DFT results

Within DFT (r2SCAN), cubic cesium hexafluorosilicate in Fm-3m is found to have a root-mean-square displacement of Cs along one axis at 0 K of 0.049 Å, a root-mean-square displacement of Si along one axis at 0 K of 0.051 Å and a root-mean-square displacement of F along one axis at 0 K of 0.071 Å. hexagonal CrRhAs in P-62m was studied in DFT (r2SCAN), where its root-mean-square displacement of Cr along one axis at 0 K equals 0.047 Å, its root-mean-square displacement of Rh along one axis at 0 K equals 0.036 Å and its root-mean-square displacement of As along one axis at 0 K equals 0.038 Å. Within DFT (r2SCAN), K(HF)(H2PO4) in P21/c is found to have a root-mean-square displacement of K along one axis at 0 K of 0.067 Å, a root-mean-square displacement of H along one axis at 0 K of 0.128 Å, a root-mean-square displacement of P along one axis at 0 K of 0.051 Å, a root-mean-square displacement of O along one axis at 0 K of 0.070 Å and a root-mean-square displacement of F along one axis at 0 K of 0.089 Å. BaP8 in P-1 was studied in DFT (r2SCAN), where its root-mean-square displacement of Ba along one axis at 0 K equals 0.042 Å and its root-mean-square displacement of P along one axis at 0 K equals 0.052 Å. orthorhombic chromium antimonate in Cmmm was studied in r2SCAN+U, where its root-mean-square displacement of Cr along one axis at 0 K equals 0.035 Å, its root-mean-square displacement of Sb along one axis at 0 K equals 0.027 Å and its root-mean-square displacement of O along one axis at 0 K equals 0.052 Å. Within DFT (r2SCAN), orthorhombic MnCoGe is found to have a root-mean-square displacement of Mn along one axis at 0 K of 0.045 Å, a root-mean-square displacement of Co along one axis at 0 K of 0.040 Å and a root-mean-square displacement of Ge along one axis at 0 K of 0.038 Å. tetragonal Cu2InGaSe4 in I-42m was studied in DFT (r2SCAN), where its root-mean-square displacement of Cu along one axis at 0 K equals 0.054 Å, its root-mean-square displacement of In along one axis at 0 K equals 0.041 Å, its root-mean-square displacement of Ga along one axis at 0 K equals 0.044 Å and its root-mean-square displacement of Se along one axis at 0 K equals 0.042 Å. Within DFT (r2SCAN), G-phase Ta6Ni16Si7 is found to have a root-mean-square displacement of Ta along one axis at 0 K of 0.029 Å, a root-mean-square displacement of Ni along one axis at 0 K of 0.038 Å and a root-mean-square displacement of Si along one axis at 0 K of 0.044 Å. rhombohedral Cs3Sc2Cl9 in R-3c was studied in r2SCAN+rVV10, where its root-mean-square displacement of Cs along one axis at 0 K equals 0.051 Å, its root-mean-square displacement of Sc along one axis at 0 K equals 0.050 Å and its root-mean-square displacement of Cl along one axis at 0 K equals 0.064 Å. triclinic KNd(SO4)2 in P-1 was studied in DFT (r2SCAN), where its root-mean-square displacement of K along one axis at 0 K equals 0.061 Å, its root-mean-square displacement of Nd along one axis at 0 K equals 0.037 Å, its root-mean-square displacement of S along one axis at 0 K equals 0.042 Å and its root-mean-square displacement of O along one axis at 0 K equals 0.063 Å. CaAl2S4 in Pnma was studied in DFT (r2SCAN), where its root-mean-square displacement of Ca along one axis at 0 K equals 0.053 Å, its root-mean-square displacement of Al along one axis at 0 K equals 0.054 Å and its root-mean-square displacement of S along one axis at 0 K equals 0.052 Å. MgP2O6 in C2/c was studied in DFT (r2SCAN), where its root-mean-square displacement of Mg along one axis at 0 K equals 0.051 Å, its root-mean-square displacement of P along one axis at 0 K equals 0.040 Å and its root-mean-square displacement of O along one axis at 0 K equals 0.059 Å. Within r2SCAN+rVV10, monoclinic InRhF6 in C2/m is found to have a root-mean-square displacement of In along one axis at 0 K of 0.039 Å, a root-mean-square displacement of Rh along one axis at 0 K of 0.034 Å and a root-mean-square displacement of F along one axis at 0 K of 0.065 Å. Within r2SCAN+rVV10, monoclinic CaLaAgTe3 in P2_1/m is found to have a root-mean-square displacement of Ag along one axis at 0 K of 0.048 Å, a root-mean-square displacement of Ca along one axis at 0 K of 0.054 Å, a root-mean-square displacement of La along one axis at 0 K of 0.039 Å and a root-mean-square displacement of Te along one axis at 0 K of 0.040 Å. Within DFT (r2SCAN), rhombohedral Ba7Zr(BO3)6 in R-3 is found to have a root-mean-square displacement of Ba along one axis at 0 K of 0.039 Å, a root-mean-square displacement of Zr along one axis at 0 K of 0.034 Å, a root-mean-square displacement of B along one axis at 0 K of 0.055 Å and a root-mean-square displacement of O along one axis at 0 K of 0.064 Å. rhombohedral gadolinium oxyfluoride in R-3m was studied in DFT (r2SCAN), where its root-mean-square displacement of Gd along one axis at 0 K equals 0.030 Å, its root-mean-square displacement of O along one axis at 0 K equals 0.054 Å and its root-mean-square displacement of F along one axis at 0 K equals 0.060 Å.